DFT results

At the HSE level, a missing In atom in c-indium oxide (charge -2, spin 1/2, on the In site with 6 O at a mean 2.19 Å, about C1 symmetry, nucleus: In with 6 O at 2.13 to 2.23 Å, 4.71 Å from the atom with the most spin) (remark: this charge is never the stable one) shows a quadrupole coupling eQVzz/h of ¹¹⁵In of -100 MHz, a field-gradient asymmetry η of 0.73, a net spin on the atom (in its Voronoi cell) of 0.000 electrons, a net s spin on the atom (in its PAW sphere) of -0.001 electrons and a net d spin on the atom (in its PAW sphere) of 0.001 electrons.